Computed values

compound & case & functional & remark & ¹¹⁵In NMR quadrupolar coupling parameter C_Q [MHz] \\
\hline
amorphous InGaZnO4 of low density (5.24 g/cm³) & In atom (bonded to 6 O; 3.33 Å from the defect) at an O vacancy holding one H (charge -1; as H on metal; the missing O was bonded to 2 Ga and 1 Zn; nearest metals Zn at 1.5 Å, Ga at 1.7 Å, Ga at 2.1 Å, In at 3.3 Å and In at 3.8 Å) & HSE06 on r2SCAN geometries & such values missed their lab check, which had only other elements; a learned potential made the glass; metals trap two of the electrons, and in HSE06 such forms are almost never as stable as charge +1 & -290 \\